{"formula": "C18H24MgN2O10", "sg": "P-1", "xc": "r2SCAN+rVV10 shifted to the HSE06 gap", "n_∞": 1.70, "ε_∞": 2.89, "index of refraction at 589 nm": 1.75, "long-wavelength birefringence": 0.364, "optical birefringence at 589 nm": 0.420, "Abbe no.": 20}
{"formula": "rubidium bismuth vanadium oxide (Rb3BiV2O8)", "sg": "P-3m1", "xc": "r2SCAN shifted to the HSE06 gap + SOC", "n_∞": 1.96, "ε_∞": 3.86, "index of refraction at 589 nm": 2.03, "long-wavelength birefringence": 0.022, "optical birefringence at 589 nm": 0.013, "Abbe no.": 19}
{"formula": "Cs3K(NO3)2", "sg": "P-3m1", "xc": "r2SCAN shifted to the HSE06 gap", "n_∞": 1.62, "ε_∞": 2.63, "index of refraction at 589 nm": 1.65, "long-wavelength birefringence": 0.094, "optical birefringence at 589 nm": 0.092, "Abbe no.": 20}
{"formula": "lithium cadmium iodide (Li2CdI4)", "sg": "I-4", "xc": "r2SCAN+rVV10 shifted to the HSE06 gap", "n_∞": 1.94, "ε_∞": 3.76, "index of refraction at 589 nm": 2.00, "long-wavelength birefringence": 0.008, "optical birefringence at 589 nm": 0.010, "Abbe no.": 20}